compound	space group	method	remark	formation energy [eV per atom]	measured
Co-Rh-Au compound CoRh$_{6}$Au	P4/mmm	r2SCAN meta-GGA	not the ground state	0.11	-
Mg4Hg3Se3Te4	R3m	r2SCAN meta-GGA	-	-0.80	-
W-Ni compound W$_{7}$Ni	Im$\bar{3}$m	PET-OMat-S (machine-learned potential)	-	0.12	-
Mg$_{2}$Pb$_{5}$Se$_{2}$Te$_{5}$	R3m	PET-OMat-S (machine-learned potential)	-	-0.48	-
Nb-Cr-Fe compound Nb$_{4}$CrFe$_{3}$	P4/mmm	r²SCAN-L	doubtful: it includes the strain energy of another functional's geometry	-0.02	-
Sc2Cu4SiGeC2	Amm2	DFT (PBEsol)	-	-0.10	-
Mn-Al compound Mn$_{3}$Al	P4/mmm	PET-OMat-S (machine-learned potential)	-	-0.14	-
Hf$_{2}$WSi$_{3}$C$_{6}$	P3m1	PET-OMat-S (machine-learned potential)	-	0.04	-
magnesium sodium tin selenide (MgNa$_{2}$SnSe$_{4}$)	I$\bar{4}$	PET-OMat-S (machine-learned potential)	doubtful: it relaxed to a cell whose proportions differ from the given one's by over 8%	-0.91	-
cubic SnO$_{2}$	Pa$\bar{3}$	SOGGA11	-	-1.23	SnO2 (tetragonal, P42/mnm): formation enthalpy -580.7 kJ/mol (298 K)
SnGe3Se3Te	Amm2	SevenNet-l3i5 (machine-learned potential)	-	-0.24	-
Li$_{2}$InAlSSe$_{3}$	P1	SCAN	doubtful: it includes the strain energy of another functional's geometry	-1.18	-
Sr3NiO4	Pm-3m	r2SCAN meta-GGA	not the ground state	-2.26	-
Ga$_{3}$AlPAs$_{3}$	Pmm2	r2SCAN meta-GGA	-	-0.52	-
titanium aluminum gallium nitride (Ti$_{6}$AlGa$_{2}$N$_{3}$)	C2/m	r²SCAN+SOC	doubtful: it includes the strain energy of another functional's geometry	-1.26	-
cubic AgCdF₃	Pm3̄m	DFT-LDA	-	-1.70	-
Nb-V compound Nb$_{5}$V$_{2}$	R$\bar{3}$m	RPA@r²SCAN	-	0.04	-
Ba-Sr-Cu-In compound Ba$_{2}$SrCu$_{3}$In$_{9}$	Fmm2	PET-MAD-S 1.6 (machine-learned potential)	-	-0.42	-
silver copper titanium selenide (Ag$_{2}$CuTiSe$_{4}$)	I$\bar{4}$	r2SCAN meta-GGA	-	-0.51	-
MgGeSbAs	P1	OFR2	doubtful: it includes the strain energy of another functional's geometry	-0.11	-
IrCu5Al	R3m	r2SCAN meta-GGA	-	0.00	-
indium telluride (In$_{2}$Te$_{3}$)	P3m1	BEEF-vdW	-	-0.11	In2Te3 (F-43m): formation enthalpy -47 kcal/mol (298 K)
Pb4Se5S	C2/m	r²SCAN-L	doubtful: it includes the strain energy of another functional's geometry	-0.38	-
Cu-In compound Cu$_{2}$In	Pnma	optPBE-vdW	doubtful: it includes the strain energy of another functional's geometry	0.10	Cu2In (η, P63/mmc): formation enthalpy -24 kJ/mol, or -0.0829 eV/atom